α-GeTe, F at an interstitial site (F_i), Δμi = 0 for all elements, relative to the elemental phases; r2SCAN+rVV10 with HSE06 band edges (remark: a lower state may be missing; not checked against measurements); formation energy with the Fermi level at midgap -2.17 eV; stable charge state q at midgap EF -1 e
cubic SrTiO3, H at an interstitial site (H_i), Δμi = 0 for all elements, relative to the elemental phases; r2SCAN with HSE06 band edges (remark: a lower state may be missing; not checked against measurements); formation energy with the Fermi level at midgap -0.39 eV; stable charge state q at midgap EF 1 e
hexagonal La2O3, Ru at an interstitial site (Ru_i), Δμi = 0 for all elements, relative to the elemental phases; r2SCAN with HSE06 band edges (remark: a lower state may be missing; not checked against measurements); formation energy with the Fermi level at midgap 3.24 eV; stable charge state q at midgap EF 2 e
alpha-Ge, Er on Ge's site, with the pure elements as reservoirs; rev-vdW-DF2 with HSE06 band edges (remark: an unsure finite-size correction; the guest's 4f shell is frozen; not checked against measurements); formation energy with the Fermi level at midgap 0.85 eV; stable charge state q at midgap EF -1 e